Task: estimate the rev-vdW-DF2 result for Cu(cod) adsorbed on Cu(111) (cod: 1,5-cyclooctadiene).
Answer: shortest Cu-Cu bond length at the adsorbate/surface interface 2.40 Å, longest Cu-C bond length in the adsorbate 2.30 Å and longest C-C bond length in the adsorbate 1.55 Å